Simulation summary

| formula | space group | case | theory | remark | result |
|---|---|---|---|---|---|
| Zn-V co-doped wurtzite AlN with 16.7% Zn and 8.33% V on the cation sites | - | fully relaxed, single Al36Zn8V4N48 SQS | HSE06 on r2SCAN+rVV10 geometries | this method missed its lab check | calculated bandgap energy (counting any defect levels) 1.53 eV |
| clean NiAl(110) | - | Si atom (in H7NSi3; bonded to 3 H and N) of reacted trisilylamine (split into H7NSi3 (on Al and Ni) and 2 × H (on Ni)), adsorbate coverage of 1.08 per nm² | RPBE ΔSCF on r2SCAN+rVV10 geometries | not checked against measurements; other products may be lower | Si 2p3/2 core-electron binding energy shift (ΔCEBE) relative to Si attached to 3 H and N in an isolated SiH3(NSi2H6) molecule, once the adsorbate-free surface's work function is added -1.46 eV |
| reactant complex of the gas-phase reaction HfCpCl3 + SiH3NHSiH3 → Hf(N(SiH3)2)CpCl2 + HCl | - | singlet; second reactant: a molecular model of an imide bridge; surface modeled: silicon nitride | r2SCAN-D4//ωB97X-D3(BJ) | not checked against measurements | relative enthalpy at 298 K (vs. separated reactants) -23.0 kJ mol⁻¹ |
| A-type La2O3 | - | Y_La, N↑ − N↓ equivalent to 0 μB at q = 0 and 1 μB at q = -1 | HISS | the host itself traps this carrier about as well; this method missed its lab check | acceptor ionization energy (0/1−) 5.79 eV; charge-state transition level (0/1−) under the CBM 0.10 eV |
| monoclinic HfO2 | - | O_i-H_i complex, charge -1, C1 symmetry, local vibrational mode: the 3rd highest of 3, a bend or wag of H across its bond to O | PBEsol at r2SCAN's lattice | may lie within the host's longitudinal optical band | harmonic vibrational frequency 840 1/cm |
| Pt2Al3 | No. 164 | V_Pt | PBEsol | the same calculation in r2SCAN missed its lab check on diffusion in compounds; a lower path may exist | migration barrier along c 3.01 eV; activation energy for diffusion along c (formation + migration), stoichiometric crystal at 300 °C 4.52 eV |
| isolated neutral N–Cd diatomic system | - | lowest state found, E(AB) − E(A) − E(B) | scalar-relativistic ωB97M-V | not checked against measurements | two-body interaction energy at 0.15 Å separation 10999.6 eV; two-body interaction energy at 0.2 Å separation 6429.1 eV; two-body interaction energy at 0.25 Å separation 4006.2 eV; two-body interaction energy at 0.3 Å separation 2618.3 eV; two-body interaction energy at 0.35 Å separation 1794.4 eV; two-body interaction energy at 0.4 Å separation 1283.2 eV |
| phosphorus-doped oxide (PSG) with 1 P per 8 Si (Si32P4O74 cell) | - | one H2 molecule, at one cell's limiting aperture, a ring window of 9 Si, 1 P and 10 O atoms, centered 2.29 Å from the closest atom of the undeformed glass, nearest contact H–O 2.24 Å | r2SCAN+rVV10 | the glass is a bond-switching model | distance covered in the barrier-crossing hop 5.3 Å; largest shift in position of a glass atom from before to after the hop 0.4 Å; saddle-point energy of that single hop relative to its higher-energy endpoint (lower-precision settings) 0.37 eV; hopping barrier for that one jump from its deeper minimum, using coarser settings 0.39 eV |
| doubly H-occupied O vacancy in amorphous indium gallium oxide (In/Ga = 1/5) | - | mean over sites, EF = E_CBM, vs. ½O2 and ½H2 | r2SCAN | a learned potential made the glass; not checked against measurements | formation energy of the defect in the +2 charge state 3.75 eV; formation energy of the defect in the 0 charge state 4.20 eV |
| In-Ga-O in the amorphous phase (In:Ga at. ratio 1:1) | - | O atom (bonded to 3 Ga; to 2 In and 2 Ga without the defect; 1.57 Å from the defect) at an O vacancy (charge +2; the missing O was bonded to 1 In and 2 Ga; nearest metals In at 2.1 Å, Ga at 2.2 Å, Ga at 2.3 Å, Ga at 2.7 Å and Ga at 3.2 Å) | r2SCAN | not checked against measurements; a learned potential made the glass; includes a lasting rearrangement of the glass; without the cell's charged background, about 0.2 eV higher per unit of positive charge; with the core hole its sign may differ | ΔEB(O 1s, initial state) with respect to the pristine-film O average 0.39 eV; O 1s binding energy shift without final-state effects, relative to the same atom in the absence of the defect -0.36 eV |
| Rh(acac)3 adsorbed on Rh(211) | - | acac: acetylacetonate | r2SCAN+rVV10//rev-vdW-DF2 | the same calculation in rev-vdW-DF2 missed its lab check; the slab's lower magnetic state isn't used | adsorption energy E_ads (negative = bound) -3.49 eV; formation energy referenced to solid Rh and gas-phase CH4, H2O and H2 15.15 eV |
| InGaZnO4 | No. 10 | Zn_Ga, Ga and Zn ordered in rows, charge 0, spin 1/2, about Cs symmetry, nucleus: O with 1 Ga at 1.94 Å and 2 Zn at 2.07 Å, with the most spin | DD-PBE0 on HSE06 geometries | - | ¹⁷O isotropic hyperfine coupling constant -52.1 MHz; ¹⁷O anisotropic hfi parameter (A∥ − a)/2 -120 MHz; e²qQ/h for ¹⁷O -12.3 MHz; net unpaired spin inside the atomic Voronoi polyhedron 0.785 electrons |
| non-crystalline SiO2 carrying 4.1 Si-CH3 terminations per nm² of surface | - | C atom (in CH3; bonded to 3 H, and to Si of the surface) of reacted GaMe3 (split into C2H6Ga (on O) and CH3 (on Si)), adsorbate coverage of 0.69 per nm² | PBEsol ΔSCF on r2SCAN+rVV10 geometries | not checked against measurements; one small patch, and a learned potential made the glass; other products may be lower | C 1s core-electron binding energy shift (ΔCEBE) from C attached to 3 H and one Ga in gaseous Me3Ga -0.41 eV |
| LuAgSn | No. 189 | relaxed using the r2SCAN functional | PBEsol + Boltzmann transport with a constant mean free path | not checked against measurements | transverse orbital magnetoresistance Δρ/ρ at Bλ = 100 T nm (averaged over three axes) 1.5 %; transverse orbital magnetoresistance Δρ/ρ at Bλ = 1000 T nm (averaged over three axes) 60 %; longitudinal orbital MR (three-axis average, field × mean free path = 100 T nm) 0.50 %; longitudinal orbital MR (three-axis average, field × mean free path = 1000 T nm) 12 % |
| Pca2_1 Hf0.5Zr0.5O2:(Gd,Sc) with 3.12% Gd and 3.12% Sc on the cation sublattice and 1.56% charge-compensating V_O on the O sublattice | - | at zero stress, single quasirandom Hf15Zr15GdScO63 supercell without domain walls, tensor axes: 1 long axis, 3 along P (P = 0 in fluorite) | LDA | not checked against measurements | stiffness matrix element C11 397 GPa; stiffness matrix element C22 393 GPa; stiffness matrix element C33 385 GPa; stiffness matrix element C23 133 GPa; stiffness matrix element C13 134 GPa; stiffness matrix element C12 166 GPa |
| the reaction SiF3N(CH3)2* → SiF2N(CH3)2* + F* on Si-terminated C54-TiSi2(111) | - | - | harmonic transition-state theory on optB88-vdW//rev-vdW-DF2 | the same calculation in rev-vdW-DF2 missed its lab check on barriers; the saddle is mainly another motion than the bond's breaking | log10 k_fwd (s⁻¹) at 200 °C 2.8; log10 k_fwd (s⁻¹) at 300 °C 4.2; log10 k_fwd (s⁻¹) at 400 °C 5.2; common logarithm of the rate constant of the back reaction in s⁻¹ per site, at 300 °C and unit coverages 2.6; log10 of the reaction probability per gas-surface collision at 300 °C -7.7 |
| gas-phase ion-pair dissociation e⁻ + SnH(NH2)3 → Sn(NH2)3⁺ + H⁻ + e⁻ | - | - | PBE0-D3(BJ)//ωB97X-D3(BJ) | not checked against measurements; a structure keeps a stray imaginary mode | thermochemical reaction threshold ΔE(0 K) 8.84 eV |
| β-Si3N4 | - | O_i-Ge_Si complex, charge -1, spin 1/2, about C1 symmetry, nucleus: N with 3 Si at 1.74 to 1.75 Å, 2.54 Å from the atom with the most spin | r2SCAN on HSE06 geometries | this charge is never the stable one; in a test radical the isotropic part was over 25% off the all-electron value | a_iso(¹⁴N) 6.63 MHz; dipolar hyperfine coupling T of ¹⁴N (A∥ = A_iso + 2T) 3.56 MHz |
| *CH2NCH2 → *CH2N + *CH2 on the Si-terminated (112) facet of tetragonal-phase WSi2 | - | - | RPBE//rev-vdW-DF2 | not checked against measurements; the surface itself rearranges | ΔrE for separately adsorbed species 0.08 eV |
| amorphous In-Ga-Zn-O (In:Ga:Zn = 1:1:2) | - | 90 O atoms, quenched structure 5, no defects | r2SCAN | not checked against measurements; a learned potential made the glass | mean O 1s core-level binding-energy shift in the initial-state approximation for the 10 sites coordinated by 2 Ga and 1 Zn, referenced to the mean of all O sites 0.33 eV; mean O 1s core-level binding-energy shift in the initial-state approximation for the 7 sites coordinated by 1 Ga and 2 Zn, referenced to the mean of all O sites -0.28 eV; mean O 1s core-level binding-energy shift in the initial-state approximation for the 6 sites coordinated by 1 Ga and 3 Zn, referenced to the mean of all O sites 0.40 eV; mean initial-state O 1s BE shift from the all-site mean for the 6 sites with 2 In, 1 Ga and 1 Zn nearest neighbours 0.04 eV; mean O 1s core-level binding-energy shift in the initial-state approximation for the 9 sites coordinated by 2 In and 2 Zn, referenced to the mean of all O sites -0.06 eV; mean O 1s core-level binding-energy shift in the initial-state approximation for the 7 sites coordinated by 3 In and 1 Zn, referenced to the mean of all O sites -0.06 eV |
| Ni5Al3 | No. 65 | V_Al, a < b setting | r2SCAN + transition-state theory with r2SCAN vibrations | this method missed its lab check on diffusion in compounds | log10(D_defect,c / cm² s⁻¹) at 300 °C -14.3 |
| gas-phase ion-pair formation e⁻ + Bi(NMe2) → Bi⁺ + NMe2⁻ + e⁻ | - | - | B2GP-PLYP-D3(BJ)//ωB97X-D3(BJ) | not checked against measurements; a ground state's spin is unsure; an atom's spin-orbit lowering may be too small | thermochemical reaction threshold ΔE(0 K) 8.38 eV |
| amorphous In-Ga-Zn-O (In:Ga:Zn = 2:1:1) | - | In atom (neighbours O at 2.12, 2.22, 2.23, 2.26, 2.31 and 2.31 Å; nearest metal Zn at 3.17 Å; 4.57 Å from the defect) at an O vacancy (charge +1; the missing O was bonded to 3 In and 1 Ga; nearest metals In at 1.9 Å, In at 2.0 Å, Ga at 2.4 Å, In at 2.8 Å and Zn at 3.3 Å) | r2SCAN | a learned potential made the glass; it may ionize in a larger cell; this form is never the stable one in HSE06 | atomic s spin population ρs in the PAW sphere 0.005 electrons; p-projected spin density integrated over the atomic PAW sphere 0.002 electrons; atomic d spin population ρd within the PAW radius 0.001 electrons |
| binding of C2H8N2 to [In(C2H8N2)(H2O)4]³⁺ in water to give [In(C2H8N2)2(H2O)2]³⁺ and 2 H2O | - | ligand, in any protonation state: ethylenediamine | ωB97M-V/C-PCM//B3LYP-D4 with no outer waters | the same calculation in ωB97M-V/SMD missed its lab check | log10 of the stability constant at 25 °C 19.7 |